Computed values

r2SCAN on HSE06 geometries predicts that the gallium-scandium pair (GaZr–ScZr) in monoclinic zirconium(IV) oxide (charge -1, spin 1/2, about C1 symmetry, nucleus: Sc with 7 O at 2.06 to 2.29 Å, part of the defect, 2.29 Å from the atom with the most spin) (remark: not checked against measurements; this charge is never the stable one; the sign means little, as η is near 1) has an eQV_zz/h at the ⁴⁵Sc nucleus of -12.5 MHz. HSE06 predicts that the lithium-scandium pair (LiGa–ScGa) in GaN (gallium mononitride) (charge 0, spin 1, about Cs symmetry, nucleus: Sc with 4 N at 2.02 to 2.11 Å, part of the defect, 4.61 Å from the atom with the most spin) (remark: not checked against measurements; the sign means little, as η is near 1) has an eQV_zz/h at the ⁴⁵Sc nucleus of -11.2 MHz and an asymmetry parameter of the electric-field-gradient (EFG) tensor of 0.92. r2SCAN on HSE06 geometries predicts that the scandium-hydrogen pair (Sc$_{Hf}$–H$_{i}$) in HfZrO$_{4}$ (hafnium zirconate) in Pc (polar orthorhombic phase, Hf and Zr in alternate (001) planes, charge -1, spin 1/2, about C1 symmetry, nucleus: Sc with 7 O at 2.10 to 2.32 Å and 1 H at 2.36 Å, part of the defect, 3.77 Å from the atom with the most spin) (remark: not checked against measurements; this charge is never the stable one) has an eQV_zz/h at the ⁴⁵Sc nucleus of -8.42 MHz. r2SCAN on HSE06 geometries gives the boron-scandium pair (BMg–ScMg) in MgO (magnesium monoxide) (charge -1, spin 1/2, about Cs symmetry, nucleus: Sc with 6 O at 2.05 to 2.41 Å and 1 B at 2.38 Å, part of the defect, 2.38 Å from the atom with the most spin) (remark: not checked against measurements) an eQV_zz/h at the ⁴⁵Sc nucleus of -15.8 MHz. PBEsol on HSE06 geometries predicts that the magnesium-scandium pair (MgSi–ScSi) in 4H-carborundum in P6$_{3}$mc (4H polytype, charge 0, spin 3/2, on the hexagonal site of Si and the quasi-cubic site of Si, about Cs symmetry, nucleus: Sc with 4 C at 2.10 to 2.15 Å, part of the defect, 2.1 Å from the atom with the most spin) (remark: not checked against measurements; the ground state is unsure) has an eQV_zz/h at the ⁴⁵Sc nucleus of 8.53 MHz.